DFT results

| Crystal | Symmetry | Case | experiment | Theory | Remark | Result |
|---|---|---|---|---|---|---|
| NaHSeO4 | #14 | +2.4% uniaxial strain along [001], other dimensions held | - | r²SCAN | - | energy relative to the unstrained cell 0.596 meV/atom; uniaxial stress, positive in tension 0.998 GPa |
| Ba2SrCr2O7 | I4/mmm | - | - | r²SCAN | - | largest spin moment on one atom 2.080 μB |
| MnFePt3Ni3 | #115 | -3% biaxial strain in the (001) plane | - | r²SCAN | - | net moment 1.3 μB per atom |
| TaReS2Te2 | #187 | - | - | revPBE | - | density of states within about 0.2 eV of the Fermi level 1.042 states/eV per atom |
| Na2O | Fm-3m | +1.5% shear strain between [001] and [110] | - | r2SCAN+D3(BJ) | - | mean electron mass 0.37 electron masses |
| MoTe2 | - | 2D sheet, +3.6% biaxial strain in its plane | - | PBE | without LO-TO splitting | top optical phonon 278 cm⁻¹ |
| Pb3CdTe4 | #74 | -2.4% biaxial strain in the (100) plane | - | LDA | - | energy relative to the unstrained cell 17.18 meV/atom; mean in-plane stress, positive in tension -4.010 GPa |
| PbBrI | #156 | +0.8% biaxial strain in the (0001) plane | - | LDA | - | energy relative to the unstrained cell 0.418 meV/atom; mean in-plane stress, positive in tension 0.237 GPa |
| Hg4ZnS5 | #160 | - | - | Stillinger-Weber (force field) | - | lowest optical phonon at the zone centre (negative if imaginary) 32.65 cm⁻¹ |
| S | #221 | - | - | PBE+D3(BJ) | doubtful | mean Fermi velocity 14.89 10⁵ m/s |
| MoGeSi | #107 | - | - | PBE | - | density 7.522 g/cm³; mean distance to the nearest neighbour 2.638 Å; lattice constant a 3.277 Å; lattice constant c 8.083 Å; mean distance from the Mo site to its 10 nearest neighbours 2.678 Å |
| Sc3GaO6 | #155 | R32 order with 38% unlike pairs | - | SevenNet-0 (machine-learned potential) | - | volume 11 Å³ per atom |
| Al5P4As | Imm2 | - | - | PBEsol | - | longest distance from As to its first shell of neighbours 2.449 Å |
| beta-SnS | #63 | - | SnS (Pnma): band gap 1.1 eV | PBE | - | calculated band gap 0.3 eV |
| MgHg3S4 | #38 | - | - | PET-MAD-S 1.6 (machine-learned potential) | - | bulk modulus 55 GPa |
| HfSnSO | P3m1 | - | - | PBEsol | - | density 7.976 g/cm³; mean distance to the nearest neighbour 2.464 Å; lattice constant a 3.272 Å; lattice constant c 7.753 Å; mean distance from the Sn site to its 6 nearest neighbours 3.142 Å |